## CaYPTe in R3m
r2SCAN meta-GGA results
Debye temperature (elastic): 334.3 K

## TaMoC2 in P-6m2
DFT (PBEsol) results
Debye temperature (elastic): 608.1 K

## CdGa2S2Se2 in P1
DFT (PBEsol) results
Debye temperature (elastic): 244.7 K

## Pb4MgS2Se3 in R-3m
r2SCAN meta-GGA results
Debye temperature (elastic): 224.1 K

## MgAl2SiO6 in R-3
r2SCAN meta-GGA results
Debye temperature (elastic): 993.7 K

## Rh2Pt7 in Fmmm, at the lattice parameters of Co2Pt7
r2SCAN meta-GGA results
Debye temperature (elastic): 290.1 K

## NaAuTeSe2 in C2/c
DFT (PBEsol) results
Debye temperature (elastic): 109.9 K

## CsCoS2 in R3m
r2SCAN meta-GGA results
Debye temperature (elastic): 345.7 K

## HfV4Mo in Cmmm, at the lattice parameters of TiV4Mo
DFT (PBEsol) results
Debye temperature (elastic): 382.4 K

## titanium in P6/mmm
DFT (PBEsol) results
Debye temperature (elastic): 475.8 K
experiment: Ti (hcp, P63/mmc): Debye temperature 425 K (calorimetric, low-temperature limit, critically evaluated)

## Ag2Ni in P-3m1
DFT (PBEsol) results
Debye temperature (elastic): 292.3 K

## AgCu8 in C2/m
PET-OMat-S (machine-learned potential) results
Debye temperature (elastic): 303.7 K

## In2Ga2Sb3As in Pm
PET-MAD-S 1.6 (machine-learned potential) results
Debye temperature (elastic): 226.5 K

## MgMn2SSe2 in Imm2
DFT (PBEsol) results
remark: not the ground state
Debye temperature (elastic): 225.1 K
hole effective mass (harmonic mean over directions): 0.309 m0

## caesium lead iodide in Cmcm
PET-MAD-S 1.6 (machine-learned potential) results
Debye temperature (elastic): 108.1 K

## WAs in Cmcm
DFT (PBEsol) results
Debye temperature (elastic): 332.0 K

## Pd4AgGa in Cmmm
HSE06 hybrid DFT results
Debye temperature (elastic): 249.0 K

## Ag7Al in Fmmm
DFT (PBEsol) results
Debye temperature (elastic): 232.1 K

## V6Cr5Ga in Immm
DFT (PBEsol) results
Debye temperature (elastic): 460.1 K

## SiGe in P-6m2
WC results
Debye temperature (elastic): 438.6 K

## Lu6TeO12 in R-3, at the lattice parameters of Bi6TeO12
DFT (PBEsol) results
Debye temperature (elastic): 319.2 K

## IrPt in I41/amd
HSE06 hybrid DFT results
Debye temperature (elastic): 358.5 K

## LiBiO2 in P21/m
rev-vdW-DF2 results
Debye temperature (elastic): 267.1 K

## InGa6As5P2 in Imm2
PET-MAD-S 1.6 (machine-learned potential) results
Debye temperature (elastic): 329.0 K

## Ag7Pt in C2/m
r2SCAN meta-GGA results
Debye temperature (elastic): 223.6 K

## AgGa2S3Cl in Cm
r2SCAN meta-GGA results
Debye temperature (elastic): 238.9 K

## PdTl2F6 in P-3m1
DFT-LDA results
Debye temperature (elastic): 213.3 K

## VAg3 in Pm-3m
r2SCAN meta-GGA results
Debye temperature (elastic): 234.8 K

## cadmium germanium arsenide in P-4m2
DFT (PBEsol) results
Debye temperature (elastic): 227.0 K
experiment: CdGeAs2 (I-42d): Debye temperature 253 K (single crystal)

## TiAg in P4/mmm
rev-vdW-DF2 results
Debye temperature (elastic): 286.6 K

## ScTaFeGe2 in C2/m, at the lattice parameters of ScZrFeGe2
DFT (PBEsol) results
Debye temperature (elastic): 346.3 K

## Sc2SbS in R-3m, at the lattice parameters of Sc2BiS
r2SCAN meta-GGA results
Debye temperature (elastic): 384.9 K